At the r²SCAN+rVV10 level, the reaction Hf-N + H2 → Hf-H + H-N of one molecule with one Hf-N bond in glassy Hf2Si2O5N2 (at one 2.46 Å bond picked as typical, with the attacked Hf bonded to 5 O and 3 N, and the leaving N to 1 Si and 3 Hf at angles of 94°, 94° and 127° to the bond, with the molecule beside it, before it reacts) (remark: a learned potential made the glass) shows a distance from the attacked Hf to the leaving N of 2.48 Å, a distance from the attacked Hf to the molecule's attacking H of 2.98 Å, a distance from the molecule's attacking H to the transferred H of 0.74 Å and a distance from the leaving N to the transferred H of 3.34 Å.